Calculated properties

We ran HSE06 hybrid DFT on Na2SO4 [Cmcm, #63] and found that its calculated E_gap is 7.10 eV.

We ran r2SCAN meta-GGA on Ca4ZrN4 [P-1, #2] and found that its magnetization M is 0.00 μ_B/atom.

We ran r2SCAN meta-GGA on HfVSi [P4/nmm, #129] and found that its mean atomic volume is 15.8 Å³ per atom.

We ran r2SCAN meta-GGA on Cs2Rb5O2Br3 [I4/mmm, #139] and found that its shear modulus is 6 GPa and its elastic modulus (E) is 15 GPa.

When Sr6ScAl(BO3)6 [R-3, #148] is calculated with r2SCAN meta-GGA, the shear modulus is 55 GPa and the elastic modulus (E) is 139 GPa.

When MgV2O2F6 [P1, #1] is calculated with r2SCAN+U (remark: the magnetic order is undecided), the magnetization M is 0.18 μ_B/atom.

We ran r2SCAN meta-GGA on Zr2N2Se [P63/mmc] and found that its mean atomic volume is 15.3 Å³ per atom.

We ran r2SCAN+rVV10 on Cd2MnTe3 [P3m1] and found that its ΔHf is -0.52 eV per atom.

When MgSe2O5 [Pbcn, #60] is calculated with r2SCAN meta-GGA, the calculated E_gap is 3.51 eV.

When Ti2Ni3Zn [P-3m1, #164] is calculated with r2SCAN meta-GGA, the mean atomic volume is 12.7 Å³ per atom.

When CoAl3O6 [R3, #146] is calculated with r2SCAN meta-GGA, the ΔHf is -2.79 eV per atom.

When C2H4O2SeS [Pc] is calculated with G0W0 with spin-orbit coupling, the calculated E_gap is 5.94 eV.

When BaCaSn [Pnma, #62] is calculated with r2SCAN+rVV10, the magnetization M is 0.00 μ_B/atom.

We ran r2SCAN meta-GGA on CeRuGe5 [I4/mcm, #140] and found that its mean atomic volume is 18.6 Å³ per atom.

When ScCoSn [Pnma] is calculated with r2SCAN meta-GGA, the calculated E_gap is 0.00 eV.

When CeMn2SnO6 [R3, #146] is calculated with r2SCAN+U, the bulk modulus B0 is 150 GPa.

We ran r2SCAN meta-GGA on Cu2Al2TeS3 [C2, #5] and found that its mean atomic volume is 20.4 Å³ per atom.

When Sr2Co4GaSi3 [P4mm] is calculated with r2SCAN meta-GGA, the crystal density is 5.57 g/cm3, the E_compound − E_competing phases is 50 meV/atom, the E_coh per atom is 4.32 eV per atom and the total density of states (TDOS) at EF is 0.37 per eV per atom.

We ran derived from diffusion Monte Carlo on cohesion (with LDA's fixed nodes) and from the RPA on formation and cohesion (on r2SCAN's orbitals) on Ca4AsBr5 [C2/m, #12] and found that its RPA underestimation of the cohesive energy is 0.31 eV per atom.

Experimentally, CeO2 (Fm-3m) has a band gap of 3.19 eV. We ran HSE06 hybrid DFT on ceria (CeO2) and found that its calculated E_gap is 3.52 eV.

When marshite (CuI) is calculated with r2SCAN meta-GGA, the magnetization M is 0.00 μ_B/atom.

In experiments on BiCl3 (Pna21), the cohesive energy is 951.2 kJ/mol (298 K, enthalpy of atomisation at 298.15 K). When BiCl3 [R3m, #160] is calculated with AFQMC on cohesion (with the RPA's size correction), the auxiliary-field QMC cohesive energy E_coh is 2.74 eV per atom and the correlation share of E_coh is 54.4 %.

We ran r2SCAN meta-GGA on the (010) surface of TaVNi [Amm2] (no spin) and found that its work function is 4.22 eV.

When BaZnOSe [Cmcm, #63] is calculated with r2SCAN+rVV10, the bulk modulus B0 is 63 GPa.

When Co2N [Pnnm, #58] is calculated with r2SCAN meta-GGA, the bulk modulus B0 is 198 GPa.

We ran HSE06 hybrid DFT on BaSrAl4O8 [P21, #4] and found that its calculated E_gap is 5.96 eV.

When ordered In0.125Ga0.875As [F-43m, #216] is calculated with r2SCAN meta-GGA, the magnetization M is 0.00 μ_B/atom.

When the (21-37) surface of Fe6Ga [R-3m] is calculated with r2SCAN meta-GGA, the work function is 4.06 eV.

We ran r2SCAN meta-GGA on Na4VO4 [P-1, #2] and found that its shear modulus is 29 GPa and its elastic modulus (E) is 75 GPa.

We ran r2SCAN meta-GGA on the (10-12) surface plane of SmGa2 [P6/mmm, #191] and found that its surface energy γ is 1.38 J m⁻².

When YFe2Al [P63/mmc] is calculated with r2SCAN meta-GGA (remark: not an altermagnet), the spin polarisation of the current along its most favourable direction is 0.00 %, the largest altermagnetic band splitting is 0.00 eV and the average altermagnetic (AM) splitting of opposite-spin bands is 0.000 eV.

We ran r2SCAN+U on Ca3MgMnO6 [R-3c, #167] and found that its bulk modulus B0 is 133 GPa.